DFT results

When an O atom (bonded to 2 In and 1 Zn; 3.96 Å from the defect) at interstitial H (charge +1; as a hydroxyl; nearest metals Zn at 2.7 Å, Zn at 2.7 Å, Zn at 2.7 Å, Zn at 3.5 Å and In at 3.8 Å) in InGaZnO4 in a low-density amorphous state at 5.24 g/cm³ is calculated with r2SCAN (remark: not checked against measurements; a learned potential made the glass; without the cell's charged background, about 0.2 eV higher per unit of positive charge; with the core hole its sign may differ), the initial-state oxygen 1s core-electron binding energy minus its mean value in the film without defects is -0.63 eV and the initial-state contribution to the O 1s binding energy shift, referenced to the same atom with no defect present is 0.21 eV.